Computed values

Calculations on CdZn₃N₂Cl₂ [#7] with DFT (r2SCAN) yield a formation energy of -0.58 eV atom⁻¹. Calculations on ThPt₂Si₂ [#129] with r²SCAN, from the Fermi surface yield a mean plasma frequency of 4.06 eV.